Computed values

S1 Sb2 Y3 (P-3m1); r²SCAN; ΔH<sub>f</sub>: -1.7 eV/atom
(110) Fe4 Hf5 Ta1 surface (P4/mmm), thickness t = 6.6 Å; PET-OMat-S (machine-learned potential); surface energy σ: 2.0 J/m^2
Ga2 Sc1 Y2 (P4/mbm); r²SCAN; DOS within ~0.4 eV of E<sub>F</sub>: 0.877 states/eV per atom
Rb2TlBr3 (Immm); HSE; volume: 41 Å³/atom
(001) Ni1 Pt2 surface (I4/mmm), thickness t = 16.5 Å; r²SCAN; DOS within ~0.2 eV of E<sub>F</sub>: 0.864 states/eV per atom; spin polarization near E<sub>F</sub>: -56.60 %; highest spin moment of any atom: 1.121 μB; orbital part of the moment on the most strongly magnetic element: 0.023 μB
Sc8As3SeS4 (R-3m); r²SCAN; DOS within ~0.4 eV of E<sub>F</sub>: 0.416 states/eV per atom
Ca1 La2 N1 Sn1 (P2/m), phosphorus substituting for nitrogen, 1-in-6 replacement; r²SCAN-L; DOS within ~0.4 eV of E<sub>F</sub>: 0.521 states/eV per atom
Al8 Mo1 Ni1 Ti2 (P3m1); EAM (force field); Voigt–Reuss–Hill shear modulus: 27.50 GPa; Young's modulus (Voigt–Reuss–Hill average): 73.24 GPa; single-crystal elastic constant C11: 108.9 GPa; single-crystal elastic constant C12: 50.59 GPa; single-crystal elastic constant C13: 55.04 GPa; single-crystal elastic constant C33: 114.7 GPa
ZnSnAsSb (Cc), In substituting for Sn, 1 in 8; r²SCAN; computed occupied-unoccupied gap: 0.000 eV
SrCd2Ge2 (I4/mmm), (100) surface, 6.7 Å film; r²SCAN; mean nearest-neighbour distance: 2.789 Å; film thickness (nucleus to nucleus): 4.903 Å; shortest interatomic distance: 2.461 Å
(110) Cu3 O6 V1 surface (Cmc2<sub>1</sub>), thickness t = 13.2 Å; r²SCAN; highest spin moment of any atom: 0.662 μB
(11-20) ordered MgS<sub>0.5</sub>Te<sub>0.5</sub> surface (R3m), thickness t = 10.6 Å; GGA-PBEsol; electron affinity: 3.4 eV